Simulation summary

1. H2S adsorbed on TiN(111) terminated by a complete O layer on the sites of the next N layer, coverage 1.08 per nm², intact: r2SCAN+rVV10 (remark: an idealized termination) minimum nonbonded S(ads)···Ti(surf) distance 4.02 Å, largest change in S-H bond length on adsorption 0.002 Å